First-principles data

At the r2SCAN level, CaF$_{4}$Sn in P4/mmm, no. 123 shows an avg. Bader vol. (Ca) of 11.7 Å³, an avg. Bader vol. (Sn) of 18.6 Å³ and an avg. Bader vol. (F) of 14.7 Å³.

At the r2SCAN level, FePdPtV in I$\bar{4}$m2, no. 119 shows an unscreened Drude plasma frequency ħω_p of 3.89 eV, a lowest of the three principal unscreened plasma energies of 3.63 eV, a lowest plasmon frequency of 22.57 eV, a solar absorptance α$_{s}$ (opaque) of 39 %, a T$_{vis}$ of a 10 nm film of 15 % and a spectral width of the indefinite-permittivity range of 0.00 eV.